First-principles data

RuAl [Pm-3m], free-standing 0.78 nm thick (111) film, 9 atomic layers, both faces Al-terminated, with 6.5 N atoms/nm² adsorbed in an ordered layer on the top face / DFT-r2SCAN (remark: this method missed its lab check on elements' work functions; the adsorbed layer is unstable against desorbing as molecules) / mean work function φ (upper and lower surfaces) 4.47 eV
initially clean Al(110) after adsorption of 26.7 O atoms per nm², 0.90 nm² cell / rev-vdW-DF2//r²SCAN+rVV10 (remark: a rebuilt layer, which a real surface needn't reach; r2SCAN+rVV10 missed its lab check on level shifts) / WF 4.79 eV / work function change relative to the unmodified surface 0.53 eV
layer of C6H6 adsorbed on the silicon-terminated (10-11) face of hexagonal-phase MoSi2, 1.07 nm² cell / rev-vdW-DF2 (remark: the surface itself rearranges; at best metastable in rev-vdW-DF2; a forced packing, past saturation) / surface work function at 3.7 adsorbates/nm² 4.14 eV / Bader net charge per adsorbed species (mean) at 3.7/nm² -1.04 e
clean molybdenum (110) surface, 1.54 nm² cell / r²SCAN+rVV10 / electron work function 4.75 eV
AlNi [Pm-3m, No. 221], self-supporting film (orientation (100), thickness 0.43 nm), 3 atomic layers, both faces Al-terminated / RPBE on rescaled r²SCAN geometries (remark: this method missed its lab check on elements' work functions) / work function Φ 4.08 eV
Ru [P6_3/mmc, No. 194], free-standing [2-1-10] nanowire (d = 0.44 nm), 3 atoms per repeat / DFT-r2SCAN (remark: this method missed its lab check on elements' work functions; magnetic here, unlike the bulk, perhaps spuriously) / work function Φ 4.33 eV
C6H6 adlayer on the Si-terminated C54 TiSi2(111) surface, 1.82 nm² cell / rev-vdW-DF2 (remark: at best metastable in rev-vdW-DF2; lies above a mixture of thinner and denser layers in rev-vdW-DF2) / surface work function at 2.8 adsorbates/nm² 4.28 eV / Bader net charge per adsorbed species (mean) at 2.8/nm² -0.27 e